Computed values

Formula	Case	Theory	Remark	Result
the reaction CH3CH2I* → CH2CH2I* + H* on Ru(0001) precovered with 5.9 CH3 per nm²	1.02 nm² cell	rev-vdW-DF2	the saddle is mainly another motion than the bond's breaking; further bonds break past the saddle	C-H bond length in the transition state (breaking bond) 1.17 Å; imaginary frequency of the transition state (magnitude, rigid slab) 38 cm^-1; net QTAIM charge on the adsorbate in the transition state -0.06 e; ZPE(TS) − ZPE(reactant state) -0.10 eV
single Ni atom on freestanding GaSe monolayer with one Se vacancy in the top Se layer	at the site where it settles coming from above, 63 atoms per repeat unit of the sheet	HSE06+rVV10 on r²SCAN+rVV10 geometries	-	HOMO level, with the atom-side vacuum level as zero -6.21 eV; energy of the lowest unoccupied state referenced to the atom-side vacuum level -3.66 eV
GaAs(100)-(2×2), ending in As dimers with one H each	surface As atom (bonded to 2 Ga and As; level with the surface's top heavy atom; one of 4 alike)	PBEsol ΔSCF on r²SCAN+rVV10 geometries	its lab check passed, but had no case like this; its calibration, in a metal, may not carry over	arsenic 3d5/2 ionisation energy referred to the vacuum level and calibrated against one measured line 45.62 eV
CH3F adsorbed on bare Mo(110)	coverage 0.89 per nm², intact	r²SCAN+rVV10	-	Bader charge on the adsorbate (net, positive for electron loss) -0.05 e; adsorbate-induced work-function shift, Δφ -0.67 eV